Simulation summary

crystal; space group; case; functional; remark; result
ZnInGaO4 (zinc indium gallium oxide); R3m; manganese substitutional on zinc (Mn_{Zn}); hybrid DFT (HSE06); this method missed its lab check on levels; FWHM at 300 K of the luminescence from hole capture by a centre of charge 0 0.74 eV
alpha-quartz SiO2; P3221; vanadium (V, which isn't a vacancy) on Si's site, charge 0, spin 1/2, about C2 symmetry, nucleus: O with 2 Si at 1.61 Å, 3.59 Å from the atom with the most spin, mean of 2 alike; hybrid DFT (HSE06); -; "isotropic ¹⁷O hyperfine constant A_iso -0.95 MHz; electron–nuclear dipolar coupling constant T for ¹⁷O (A∥ = A_iso + 2T) -0.29 MHz; oxygen-17 quadrupole coupling constant (QCC) -5.39 MHz; EFG asymmetry (Vxx − Vyy)/Vzz 0.22; spin-up minus spin-down electron count in the atom's Voronoi cell 0.001 electrons"